At the DFT-PBEsol level, ScTiCu2 [Pmm2] shows a mean density of states in a window of roughly ±0.2 eV centred on E_F of 0.863 states/eV per atom, an average v_F of 2.032 10⁵ m/s, a DOS spin polarization near E_F of 24.66 % and a maximum local spin moment of 0.245 μ_B.
At the DFT-PBEsol level, intermetallic BaLi2 [P6/mmm, No. 191] (on the lattice of BaAu2) shows a mean density of states in a window of roughly ±0.2 eV centred on E_F of 0.751 states/eV per atom and an average v_F of 3.846 10⁵ m/s.